Task: estimate the DFT-r2SCAN result for Ti8BiSb2 in No. 12.
Answer: stiffness coefficient c44 83.4 GPa, stiffness coefficient c55 37.5 GPa, stiffness coefficient c66 75.7 GPa, stiffness coefficient c15 0.2 GPa, stiffness coefficient c25 15.2 GPa and stiffness coefficient c35 4.6 GPa

Q: What does r²SCAN+rVV10 give for FeTaTe2 in Cm?
A: The stiffness coefficient c46 is 2.4 GPa.